Calculated properties

rhombohedral MoWTa$_{2}$O$_{11}$ (space group R3m, no. 160); rVV10 (remark: doubtful); directionally averaged hole effective mass (harmonic mean): 2.314 mₑ
monoclinic ordered InTe$_{0.5}$Se$_{0.5}$ (space group Cm, no. 8); rVV10 (remark: doubtful: it relaxed to a cell whose proportions differ from the given one's by over 8%); directionally averaged hole effective mass (harmonic mean): 0.232 mₑ
monoclinic CuBaSbSe$_{3}$ (space group P2$_{1}$/m, no. 11); GGA-PBEsol (remark: doubtful); directionally averaged hole effective mass (harmonic mean): 1.247 mₑ
trigonal Mg$_{5}$CaAs$_{4}$ (space group P$\bar{3}$m1, no. 164); SG4; directionally averaged hole effective mass (harmonic mean): 0.192 mₑ
GaAl4P2As3 (space group I-4m2); GAM; directionally averaged hole effective mass (harmonic mean): 0.301 mₑ
monoclinic RuPbO$_{3}$ (space group P2$_{1}$/m, no. 11); HSE12; directionally averaged hole effective mass (harmonic mean): 0.726 mₑ
rhombohedral scandium sesquiselenide (Sc$_{2}$Se$_{3}$) (space group R$\bar{3}$c, no. 167); AM05; directionally averaged hole effective mass (harmonic mean): 0.310 mₑ
monoclinic WCa$_{2}$O$_{5}$ (space group C2, no. 5); r2SCAN meta-GGA (remark: doubtful); directionally averaged hole effective mass (harmonic mean): 2.430 mₑ
W2MoS4Te2 (space group Cm); r2SCAN+D3(BJ); directionally averaged hole effective mass (harmonic mean): 0.839 mₑ
rhombohedral MgCaP$_{2}$Se$_{6}$ (space group R3, no. 146), isolated sheet, 2L; MGGAC; directionally averaged hole effective mass (harmonic mean): 0.981 mₑ
CsVCl6 (space group C2/m); GGA-PBEsol (remark: doubtful); directionally averaged hole effective mass (harmonic mean): 2.125 mₑ
rhombohedral Cd$_{4}$MgSe$_{2}$Te$_{3}$ (space group R3m, no. 160); optB86b-vdW; directionally averaged hole effective mass (harmonic mean): 0.186 mₑ